First-principles data

With rev-vdW-DF2, we obtain for a 5-layer stack of BN in Ab Bc Ca Bc Ab stacking (sites lettered from the bottom, anions in capitals) (remark: not checked against measurements) a mean electrostatic potential at layer 2's atoms minus layer 1's (from the bottom) of 163.0 mV, a mean electrostatic potential at layer 3's atoms minus layer 2's (from the bottom) of 137.1 mV, a mean electrostatic potential at layer 4's atoms minus layer 3's (from the bottom) of -137.1 mV and a mean electrostatic potential at layer 5's atoms minus layer 4's (from the bottom) of -163.0 mV.
Calculations on a 4-layer stack of InSe in AbbA BccB AbbA BccB stacking (sites lettered from the bottom, anions in capitals) with DFT-LDA (remark: not checked against measurements) yield a mean electrostatic potential at layer 2's atoms minus layer 1's (from the bottom) of 3.6 mV, a mean electrostatic potential at layer 3's atoms minus layer 2's (from the bottom) of 19.7 mV and a mean electrostatic potential at layer 4's atoms minus layer 3's (from the bottom) of -37.2 mV.
Calculations on a van der Waals stack of 5 WSe$_{2}$ sheets in the order AbA, BcB, AbA, BaB, AbA (sites lettered from the bottom, anions in capitals) with HSE06 on r2SCAN+rVV10 geometries (remark: not checked against measurements) yield a mean electrostatic potential at layer 2's atoms minus layer 1's (from the bottom) of -35.8 mV, a mean electrostatic potential at layer 3's atoms minus layer 2's (from the bottom) of 44.2 mV, a mean electrostatic potential at layer 4's atoms minus layer 3's (from the bottom) of 0.2 mV and a mean electrostatic potential at layer 5's atoms minus layer 4's (from the bottom) of -7.5 mV.
With rev-vdW-DF2, we obtain for a 5-layer stack of MoS2 in AbA CaC BcB CaC AbA stacking (sites lettered from the bottom, anions in capitals) (remark: not checked against measurements) a mean electrostatic potential at layer 2's atoms minus layer 1's (from the bottom) of 71.2 mV, a mean electrostatic potential at layer 3's atoms minus layer 2's (from the bottom) of 62.0 mV, a mean electrostatic potential at layer 4's atoms minus layer 3's (from the bottom) of -62.0 mV and a mean electrostatic potential at layer 5's atoms minus layer 4's (from the bottom) of -71.2 mV.
Calculations on a 3-layer stack of MoSi2N4 in AbBcBbA BaAcAaB AbBcBbA stacking (sites lettered from the bottom, anions in capitals) with DFT-LDA (remark: not checked against measurements) yield a mean electrostatic potential at layer 2's atoms minus layer 1's (from the bottom) of 6.0 mV and a mean electrostatic potential at layer 3's atoms minus layer 2's (from the bottom) of -6.0 mV.
With HSE06 on r2SCAN+rVV10 geometries, we obtain for AbA/BaB/AbA/BaB-stacked 4-layer WS$_{2}$ (sites lettered from the bottom, anions in capitals) (remark: not checked against measurements) a mean electrostatic potential at layer 2's atoms minus layer 1's (from the bottom) of 6.2 mV, a mean electrostatic potential at layer 3's atoms minus layer 2's (from the bottom) of 0.0 mV and a mean electrostatic potential at layer 4's atoms minus layer 3's (from the bottom) of -6.2 mV.
Calculations on a 5-layer stack of GaS in AbbA CaaC AbbA CaaC AbbA stacking (sites lettered from the bottom, anions in capitals) with rev-vdW-DF2 (remark: not checked against measurements) yield a mean electrostatic potential at layer 2's atoms minus layer 1's (from the bottom) of 22.7 mV, a mean electrostatic potential at layer 3's atoms minus layer 2's (from the bottom) of -16.1 mV, a mean electrostatic potential at layer 4's atoms minus layer 3's (from the bottom) of 16.1 mV and a mean electrostatic potential at layer 5's atoms minus layer 4's (from the bottom) of -22.7 mV.
Calculations on a stack of α-In2Se3-type Ga2Se3 (fourfold side down), α-In2Se3-type Ga2Se3 (fourfold side up) and α-In2Se3-type Ga2Se3 (fourfold side up) (bottom to top) in AbBcA BaCcB CbAaC stacking (sites lettered from the bottom, anions in capitals) with rev-vdW-DF2 (remark: not checked against measurements; rough, as the gap is nearly or fully closed) yield a mean electrostatic potential at layer 2's atoms minus layer 1's (from the bottom) of -4.7 mV and a mean electrostatic potential at layer 3's atoms minus layer 2's (from the bottom) of 861.2 mV.
Calculations on a 3-layer stack of H-MoTe2 in AbA BcB CbC stacking (sites lettered from the bottom, anions in capitals) with rev-vdW-DF2 (remark: not checked against measurements) yield a mean electrostatic potential at layer 2's atoms minus layer 1's (from the bottom) of -45.4 mV and a mean electrostatic potential at layer 3's atoms minus layer 2's (from the bottom) of -11.3 mV.
Calculations on 6L MoSe$_{2}$ (AbA/BcB/CaC/AbA/BcB/CaC) (sites lettered from the bottom, anions in capitals) with DFT-LDA (remark: not checked against measurements) yield a mean electrostatic potential at layer 2's atoms minus layer 1's (from the bottom) of -54.2 mV, a mean electrostatic potential at layer 3's atoms minus layer 2's (from the bottom) of -69.2 mV, a mean electrostatic potential at layer 4's atoms minus layer 3's (from the bottom) of -68.7 mV, a mean electrostatic potential at layer 5's atoms minus layer 4's (from the bottom) of -68.8 mV and a mean electrostatic potential at layer 6's atoms minus layer 5's (from the bottom) of -81.9 mV.
Calculations on a 3-layer stack of WSi2N4 in AbBcBbA BcCaCcB CaAbAaC stacking (sites lettered from the bottom, anions in capitals) with rev-vdW-DF2 with spin-orbit coupling (remark: not checked against measurements) yield a mean electrostatic potential at layer 2's atoms minus layer 1's (from the bottom) of 140.5 mV and a mean electrostatic potential at layer 3's atoms minus layer 2's (from the bottom) of 135.6 mV.
Calculations on the AbbA BccB CaaC polytype of 3-layer GaSe (sites lettered from the bottom, anions in capitals) with DFT-LDA (remark: not checked against measurements) yield a mean electrostatic potential at layer 2's atoms minus layer 1's (from the bottom) of -22.0 mV and a mean electrostatic potential at layer 3's atoms minus layer 2's (from the bottom) of -40.4 mV.